Computed values

* F/a-HfO2 at 6.7 F atoms nm⁻², surface F atom (bonded to 2 Hf; 1.6 Å below the adsorbate-free surface's top heavy atom) beside reacted F2 (split into 2 × F (on Hf)), adsorption density 0.84 nm⁻²: HSE06 ΔSCF on r2SCAN+rVV10 geometries (remark: its lab check passed, but had no case like this; one small patch, and a learned potential made the glass; the surface is metastable, as it has a lower form; other products may be lower) F 1s binding energy (referenced to the vacuum level of the adsorbate-free surface, calibrated to one measured line) 690.63 eV